DFT results

formula; space group; case; functional; remark; result; measured
Ge5HfN8; Pm, #6; -; rev-vdW-DF2; doubtful; directional harmonic mean hole mass ⟨1/mh*⟩⁻¹ 1.444 m_e; -
defect chalcopyrite Ga2ZnSe4; -; +1% (001) biaxial strain; PBEsol; -; "directional harmonic mean hole mass ⟨1/mh*⟩⁻¹ 0.274 m_e; strain energy 0.726 meV per atom; average in-plane stress (tensile positive) 0.581 GPa"; -
Li4GeCO6; C2, #5; -; r2SCAN; -; directional harmonic mean hole mass ⟨1/mh*⟩⁻¹ 2.296 m_e; -
Al2PAs; R3m; -; WC; -; "directional harmonic mean hole mass ⟨1/mh*⟩⁻¹ 0.270 m_e; Voigt–Reuss–Hill shear modulus 42.09 GPa; Young's modulus (Voigt–Reuss–Hill average) 106.8 GPa; elastic stiffness constant C11 141.5 GPa; elastic stiffness constant C12 49.34 GPa"; -
Ti3CaBa2O9; P-3m1, #164; lattice parameters set to Ba2SrTi3O9 values; vdW-DF-C09; -; directional harmonic mean hole mass ⟨1/mh*⟩⁻¹ 1.123 m_e; -
W4SeTe7; P3m1, #156; -; revTPSS; doubtful; directional harmonic mean hole mass ⟨1/mh*⟩⁻¹ 1.350 m_e; -
MoSTe; -; sheet, +2% uniaxial strain along a shortest lattice vector; r2SCAN; -; "directional harmonic mean hole mass ⟨1/mh*⟩⁻¹ 2.697 m_e; strain energy 3.973 meV per atom; σ2D (uniaxial, tensile positive) 1.903 N/m"; -
Al2Ga3B3N8; Pmm2, #25; -; PBE+D3(BJ); doubtful; directional harmonic mean hole mass ⟨1/mh*⟩⁻¹ 0.698 m_e; -
GeSi3; Pmn21, #31; -1.5% (001) biaxial strain; GFN1-xTB (tight binding); doubtful: the gap is so narrow that the bands may be inverted; directional harmonic mean hole mass ⟨1/mh*⟩⁻¹ 0.258 m_e; -
PbTeO3; P21/m, #11; -2% uniaxial strain parallel to [010]; PBEsol; -; directional harmonic mean hole mass ⟨1/mh*⟩⁻¹ 1.096 m_e; -
ZnNaHCl2; Pmmm, #47; -; PBEsol; -; directional harmonic mean hole mass ⟨1/mh*⟩⁻¹ 1.183 m_e; -
LuF3; P-3c1, #165; under uniaxial strain of +3.6% in the [0001] direction, other dimensions fixed; PBEsol; doubtful; "directional harmonic mean hole mass ⟨1/mh*⟩⁻¹ 2.977 m_e; strain energy 9.428 meV per atom"; -
ScLuSi2O7; C2/c, #15; -; LDA; doubtful; directional harmonic mean hole mass ⟨1/mh*⟩⁻¹ 2.742 m_e; -
SnGeSi4O12; C2; -0.8% biaxial strain in the (001) plane; PBEsol; doubtful; directional harmonic mean hole mass ⟨1/mh*⟩⁻¹ 3.958 m_e; -
GaInSc2O6; P-3m1, #164; -1.5% uniaxial strain parallel to [11-20]; PBEsol; -; directional harmonic mean hole mass ⟨1/mh*⟩⁻¹ 0.647 m_e; -
CdSb2; Pna21, #33; -; PBE; -; "directional harmonic mean hole mass ⟨1/mh*⟩⁻¹ 0.360 m_e; Voigt–Reuss–Hill shear modulus 14.64 GPa; Young's modulus (Voigt–Reuss–Hill average) 38.15 GPa; Poisson's ratio (Hill) 0.303; polycrystalline longitudinal elastic wave velocity vl 3.126 km/s"; -
BiCuF4; R-3m, #166; under 10 GPa; r2SCAN; doubtful; directional harmonic mean hole mass ⟨1/mh*⟩⁻¹ 5.635 m_e; -
BN; P-6m2, #187; (0001) biaxial strain, ε∥ = +3%, ε⊥ = 0; GFN1-xTB (tight binding); doubtful; directional harmonic mean hole mass ⟨1/mh*⟩⁻¹ 1.964 m_e; -
Rb5Cl4I; P4/mmm, #123; -; PBE; doubtful; directional harmonic mean hole mass ⟨1/mh*⟩⁻¹ 1.018 m_e; -
A-type Y2O3; P-3m1; +1% biaxial strain in the (0001) plane; revPBE; -; "directional harmonic mean hole mass ⟨1/mh*⟩⁻¹ 0.937 m_e; strain energy 2.012 meV per atom; average in-plane stress (tensile positive) 2.561 GPa"; -
AlIn2P2Sb; Imm2, #44; +2% uniaxial strain parallel to [001]; SCAN; doubtful; directional harmonic mean hole mass ⟨1/mh*⟩⁻¹ 0.137 m_e; -
AlGa2B3N6; Amm2, #38; -; LDA; doubtful; directional harmonic mean hole mass ⟨1/mh*⟩⁻¹ 0.700 m_e; -
CdSe; P63mc, #186; -; PBEsol; -; directional harmonic mean hole mass ⟨1/mh*⟩⁻¹ 0.136 m_e; CdSe (wurtzite, P63mc): hole mass = 0.63 m_e (density-of-states, valence band v1)
SnPbOF2; Pmmn, #59; -; PBEsol; -; directional harmonic mean hole mass ⟨1/mh*⟩⁻¹ 1.981 m_e; -
BaSc2TiO6; Imm2; -; PBEsol; -; "directional harmonic mean hole mass ⟨1/mh*⟩⁻¹ 1.612 m_e; Voigt–Reuss–Hill shear modulus 61.52 GPa; Young's modulus (Voigt–Reuss–Hill average) 160.5 GPa; Poisson's ratio (Hill) 0.305; polycrystalline longitudinal elastic wave velocity vl 6.683 km/s"; -
Sc4GaN5; R-3m; -; r2SCAN; -; directional harmonic mean hole mass ⟨1/mh*⟩⁻¹ 0.642 m_e; -
AuAsF4; Cmmm, #65; -; optB88-vdW; -; directional harmonic mean hole mass ⟨1/mh*⟩⁻¹ 0.960 m_e; -
HfAsI; P3m1; -; GLLB-SC; -; directional harmonic mean hole mass ⟨1/mh*⟩⁻¹ 2.651 m_e; -
SnPbSSe; Amm2, #38; +1.6% uniaxial strain parallel to [100]; r2SCAN+rVV10; -; directional harmonic mean hole mass ⟨1/mh*⟩⁻¹ 0.169 m_e; -
BaSrTi2O6; Amm2; -; TPSS; doubtful; directional harmonic mean hole mass ⟨1/mh*⟩⁻¹ 1.179 m_e; -
MoSe2; -; freestanding sheet, lattice parameters set to MoS2 values; PBE; -; directional harmonic mean hole mass ⟨1/mh*⟩⁻¹ 0.782 m_e; -
SnZnO2; P4mm; -; PBE+D3; -; directional harmonic mean hole mass ⟨1/mh*⟩⁻¹ 0.857 m_e; -